Simulation summary

Crystal  Space group  Case  Functional  Computed band gap [eV]
tetragonal Fe4IrCoGe2  #115  -  HSE  0.0
orthorhombic LiVNO  #59  -  HSE  0.0
orthorhombic IrSeBr  #59  -  GGA-PBEsol  0.0
monoclinic HfZrGa2  #14  -  GGA-PBEsol  0.0
BaCdAsF  P4/nmm  -0.75% uniaxial strain along [001]  r²SCAN  1.3
rhombohedral WTeO6  #148  -  GW (G0W0@PBE)  3.4
monoclinic Cu2SiSe3  #9  -  MN15-L  1.2
orthorhombic PbHg2Se2Te  #71  lattice parameters set to PbCd2Se2Te values  HSE  0.0
trigonal AlInCr2O8  #164  lattice parameters set to ScInCr2O8 values  DSH  3.5
triclinic C10H6F6N2O2  #2  -  GW (G0W0@r2SCAN)  5.6
rhombohedral Sn4S6SeTe  #160  -  PBE0  1.8
Au8Zn2Mg  C2/m  -  HISS  0.0
Fe4Co3Pt2  Imm2  -  GGA-PBEsol  0.0
tetragonal Na2PbSiSe4  #121  lattice parameters set to Na2BaSiSe4 values  MVS  2.4
tetragonal V5Ru2Fe  #139  uniaxial strain ε = -1% along [001]  GGA-PBEsol  0.0
orthorhombic CrSiO3  #51  up-up-down spin configuration  SCAN0  4.4